sapphire (alumina), As substitutional on Al (AsAl), charge -3, spin 1/2, about C1 symmetry, nucleus: Al with 6 O at 1.83 to 1.98 Å, 4.56 Å from the atom with the most spin by PBEsol on HSE06 geometries (remark: this charge is never the stable one) -> quadrupole coupling eQVzz/h of ²⁷Al -3.01 MHz, net spin on the atom (in its Voronoi cell) 0.007 electrons
aluminum nitride (AlN), complex of a N-site vacancy and H in an interstitial position (V_N–Hᵢ), charge +1, spin 1/2, about C1 symmetry, nucleus: Al with 1 H at 1.79 Å and 3 N at 1.84 to 1.85 Å, 3.43 Å from the atom with the most spin by DD-PBE0 on HSE06 geometries (remark: this charge is never the stable one) -> quadrupole coupling eQVzz/h of ²⁷Al 19.5 MHz, net spin on the atom (in its Voronoi cell) 0.017 electrons